Crystal	Symmetry	System	Functional	Remark	γ$_{surf}$ [J/m^2]
Mg$_4$ZnO$_5$	Immm	(010) slab, t$_{film}$ = 8.4 Å	rigid-ion Morse (force field)	-	1.09
ScGaN$_2$	P3m1	(11-20) slab, t$_{film}$ = 10.2 Å	GGA-PBEsol	doubtful: it includes the strain energy of another functional's geometry	1.47